First-principles data

compound; space group; case; method; result
CmPS3; P21/c, #14; -; r2SCAN+rVV10; "crystallographic density D_x 5.58 g/cm3; E_hull (compound itself excluded from the hull) 100 meV/atom; cohesive energy E_c 4.60 eV per atom"
ScTi2Mn; P4/mmm, #123; -; r2SCAN; "crystallographic density D_x 4.38 g/cm3; E_hull (compound itself excluded from the hull) 14 meV/atom; cohesive energy E_c 4.20 eV per atom; density of states at the Fermi energy 0.38 per eV per atom"
GaCrMoTe4; P3m1, #156; -; r2SCAN+rVV10; "crystallographic density D_x 6.66 g/cm3; E_hull (compound itself excluded from the hull) 64 meV/atom; cohesive energy E_c 3.58 eV per atom; density of states at the Fermi energy 0.22 per eV per atom"
Pb5O4; P4/nmm, #129; -; r2SCAN+rVV10; "crystallographic density D_x 9.58 g/cm3; E_hull (compound itself excluded from the hull) 15 meV/atom; cohesive energy E_c 4.10 eV per atom; density of states at the Fermi energy 0.05 per eV per atom"
TaNbGe2As6; C2/m, #12; -; r2SCAN+rVV10; "crystallographic density D_x 7.17 g/cm3; E_hull (compound itself excluded from the hull) 74 meV/atom; density of states at the Fermi energy 0.07 per eV per atom"
CaSmNiFeO6; R3, #146; -; r2SCAN+U; "crystallographic density D_x 6.18 g/cm3; E_hull (compound itself excluded from the hull) 14 meV/atom; density of states at the Fermi energy 0.05 per eV per atom"
CuSO4·H2O; P-1; -; r2SCAN+U; "crystallographic density D_x 3.35 g/cm3; E_hull (compound itself excluded from the hull) -13 meV/atom"
Ag2HfIrO5; P21/c; -; r2SCAN; "crystallographic density D_x 10.02 g/cm3; E_hull (compound itself excluded from the hull) 85 meV/atom; cohesive energy E_c 5.26 eV per atom; density of states at the Fermi energy 0.17 per eV per atom"
technetium trioxide; Pnma, #62; -; r2SCAN; "crystallographic density D_x 4.83 g/cm3; E_hull (compound itself excluded from the hull) 86 meV/atom; cohesive energy E_c 5.06 eV per atom"
MnSb2Se5; P21/m, #11; -; r2SCAN+rVV10; "crystallographic density D_x 5.58 g/cm3; E_hull (compound itself excluded from the hull) 41 meV/atom; cohesive energy E_c 3.22 eV per atom; density of states at the Fermi energy 0.16 per eV per atom"
FeGa2Al; P42/m; -; r2SCAN; "crystallographic density D_x 5.99 g/cm3; E_hull (compound itself excluded from the hull) -5 meV/atom; cohesive energy E_c 3.63 eV per atom"
InSi; P-43n; -; r2SCAN; "crystallographic density D_x 5.22 g/cm3; E_hull (compound itself excluded from the hull) 381 meV/atom; cohesive energy E_c 3.15 eV per atom; density of states at the Fermi energy 0.46 per eV per atom"
Nb2SiO5; P-1; -; r2SCAN; "crystallographic density D_x 5.17 g/cm3; E_hull (compound itself excluded from the hull) 19 meV/atom; cohesive energy E_c 6.70 eV per atom"
NaGaCr2O4; P-3m1; -; r2SCAN+U; "crystallographic density D_x 5.04 g/cm3; E_hull (compound itself excluded from the hull) 56 meV/atom; density of states at the Fermi energy 0.03 per eV per atom"
NiInGe; F-43m, #216; -; r2SCAN; "crystallographic density D_x 7.84 g/cm3; E_hull (compound itself excluded from the hull) 54 meV/atom; cohesive energy E_c 3.78 eV per atom; density of states at the Fermi energy 0.35 per eV per atom"
BaCaGe; P63/mmc; -; r2SCAN; "crystallographic density D_x 4.13 g/cm3; cohesive energy E_c 3.27 eV per atom; density of states at the Fermi energy 0.039 per eV per atom"
Be3In2O4; I-42m, #121; -; r2SCAN; "crystallographic density D_x 4.70 g/cm3; E_hull (compound itself excluded from the hull) 229 meV/atom; cohesive energy E_c 5.16 eV per atom; density of states at the Fermi energy 0.19 per eV per atom"
K3Mg3Mn2Zn7SbP8; Cm, #8; -; r2SCAN; "crystallographic density D_x 3.64 g/cm3; E_hull (compound itself excluded from the hull) 34 meV/atom; cohesive energy E_c 2.78 eV per atom"
Sc3GaO4; R-3, #148; -; r2SCAN; "crystallographic density D_x 4.34 g/cm3; E_hull (compound itself excluded from the hull) 87 meV/atom; cohesive energy E_c 6.50 eV per atom; density of states at the Fermi energy 0.06 per eV per atom"
CoPdSn; P4/nmm, #129; spin-paired calculation; r2SCAN; "crystallographic density D_x 9.90 g/cm3; cohesive energy E_c 4.00 eV per atom; density of states at the Fermi energy 1.093 per eV per atom"
antimony thiophosphate; P21, #4; -; r2SCAN+rVV10; "crystallographic density D_x 3.16 g/cm3; cohesive energy E_c 3.40 eV per atom"
Be3CrN4; Pmn21, #31; -; r2SCAN; "crystallographic density D_x 3.42 g/cm3; E_hull (compound itself excluded from the hull) 133 meV/atom; cohesive energy E_c 5.10 eV per atom"
TiVSb; P-3m1, #164; -; r2SCAN; "crystallographic density D_x 6.94 g/cm3; E_hull (compound itself excluded from the hull) 107 meV/atom; cohesive energy E_c 4.30 eV per atom; density of states at the Fermi energy 0.59 per eV per atom"
GaNbO3; R-3, #148; -; r2SCAN; "crystallographic density D_x 4.22 g/cm3; E_hull (compound itself excluded from the hull) 184 meV/atom; cohesive energy E_c 5.76 eV per atom"